[r2SCAN] rhombohedral Ba₂Pd₆ZnB (space group R-3m): colour CIELAB (L*) = 78, colour CIELAB (a*) = 1, colour CIELAB (b*) = 4, colour CIELAB (C*) = 4
[r2SCAN] rhombohedral Ba₃Pt₇Sn₂ (space group R-3m): colour CIELAB (L*) = 78, colour CIELAB (a*) = 3, colour CIELAB (b*) = 7, colour CIELAB (C*) = 7
[r2SCAN] orthorhombic CaIrP (space group Pmc2₁): colour CIELAB (L*) = 69, colour CIELAB (a*) = 1, colour CIELAB (b*) = -8, colour CIELAB (C*) = 8
[r2SCAN] Sr3Mg3Ga8 (space group Immm): colour CIELAB (L*) = 82, colour CIELAB (a*) = 0.00, colour CIELAB (b*) = -3, colour CIELAB (C*) = 3
[r2SCAN] orthorhombic MnFeB₂ (space group Pmn2₁): colour CIELAB (L*) = 78, colour CIELAB (a*) = 1, colour CIELAB (b*) = 6, colour CIELAB (C*) = 6
[r2SCAN] hexagonal Ca₅Ga₅Sn (space group P-6m2): colour CIELAB (L*) = 79, colour CIELAB (a*) = 2, colour CIELAB (b*) = -3, colour CIELAB (C*) = 3
[r2SCAN] monoclinic PdPt₃Si₄ (space group Pm): colour CIELAB (L*) = 71, colour CIELAB (a*) = 1, colour CIELAB (b*) = -4, colour CIELAB (C*) = 4
[r2SCAN] tetragonal Ta₂Nb₅W (space group I4/mmm): colour CIELAB (L*) = 77, colour CIELAB (a*) = 1, colour CIELAB (b*) = -1, colour CIELAB (C*) = 1
[r2SCAN] tetragonal Sc₃Cu₂Au (space group P4/mmm): colour CIELAB (L*) = 67, colour CIELAB (a*) = 11, colour CIELAB (b*) = 12, colour CIELAB (C*) = 16
[r2SCAN] tetragonal UPSe (space group P4/nmm): colour CIELAB (L*) = 63, colour CIELAB (a*) = 9, colour CIELAB (b*) = 1, colour CIELAB (C*) = 9
[r2SCAN] HfTiPd2 (space group P4/mmm): colour CIELAB (L*) = 78, colour CIELAB (a*) = 2, colour CIELAB (b*) = 19, colour CIELAB (C*) = 19
[r2SCAN] Sc3As2Te (space group P63/mmc): colour CIELAB (L*) = 65, colour CIELAB (a*) = 0.00, colour CIELAB (b*) = -5, colour CIELAB (C*) = 5
[r2SCAN] orthorhombic BaMgInAl₂ (space group Imm2): colour CIELAB (L*) = 80, colour CIELAB (a*) = 3, colour CIELAB (b*) = -3, colour CIELAB (C*) = 4
[r2SCAN] orthorhombic BaPt₂Sn (space group Pmmn): colour CIELAB (L*) = 79, colour CIELAB (a*) = -2, colour CIELAB (b*) = 16, colour CIELAB (C*) = 16
[r2SCAN] Pt2InS3 (space group P-3m1): colour CIELAB (L*) = 67, colour CIELAB (a*) = -2, colour CIELAB (b*) = -4, colour CIELAB (C*) = 4
[r2SCAN] tetragonal Y₃CuGa₁₂ (space group P4/mmm): colour CIELAB (L*) = 88, colour CIELAB (a*) = 0.00, colour CIELAB (b*) = 1, colour CIELAB (C*) = 1
[r2SCAN] orthorhombic SrHf₂S₄ (space group Cmcm): colour CIELAB (L*) = 57, colour CIELAB (a*) = -6, colour CIELAB (b*) = 4, colour CIELAB (C*) = 7
[r2SCAN] hexagonal Ba₄Au₉Al₁₃ (space group P-6m2): colour CIELAB (L*) = 79, colour CIELAB (a*) = 3, colour CIELAB (b*) = 5, colour CIELAB (C*) = 6
[r2SCAN] triclinic Mg₄In₇Ga (space group P-1): colour CIELAB (L*) = 95, colour CIELAB (a*) = 0.00, colour CIELAB (b*) = 0.00, colour CIELAB (C*) = 1
[r2SCAN] CaPt3Al5 (space group Cmcm): colour CIELAB (L*) = 83, colour CIELAB (a*) = 2, colour CIELAB (b*) = 19, colour CIELAB (C*) = 19
[r2SCAN] cubic Sc₂NiGa (space group Fm-3m): colour CIELAB (L*) = 70, colour CIELAB (a*) = -1, colour CIELAB (b*) = -7, colour CIELAB (C*) = 7
[r2SCAN] orthorhombic Hf₃Zr₂Sn (space group Cmmm): colour CIELAB (L*) = 76, colour CIELAB (a*) = 3, colour CIELAB (b*) = -3, colour CIELAB (C*) = 5
[r2SCAN] tetragonal Y₂Ga₅Al (space group I4/mmm): colour CIELAB (L*) = 87, colour CIELAB (a*) = -2, colour CIELAB (b*) = 0.00, colour CIELAB (C*) = 2
[r2SCAN] orthorhombic LaPd₂ (space group Cmcm): colour CIELAB (L*) = 73, colour CIELAB (a*) = 2, colour CIELAB (b*) = -3, colour CIELAB (C*) = 4